DFT results

r2SCAN+rVV10, for its lowest face run on Y3In in P63/mmc finished: surface energy = 1.13 J/m², work function = 3.39 eV
r2SCAN+rVV10, for its lowest face run on MnGe2Te4 in R-3m, No. 166 finished: surface energy = 0.17 J/m², work function = 4.84 eV
r2SCAN+rVV10, for its lowest face run on Ca2Bi in I4/mmm, No. 139 finished: surface energy = 0.58 J/m², ionization potential of the surface = 2.80 eV
r2SCAN, for its lowest face run on Ti2NbC2 in C2/c, No. 15 finished: surface energy = 2.02 J/m², work function = 3.84 eV